First-principles data

[GLLB-SC] GaAlAsP (Pmm2), 3 + 3 superlattice: calculated band gap = 2.18 eV